Computed values

Tl5ICl4 [C2/m]; r²SCAN+rVV10; energy above hull: 37 meV/atom; cohesive energy: 2.93 eV/atom; density: 6.41 g/cm³; formation energy with spin-orbit coupling: -0.993 eV/atom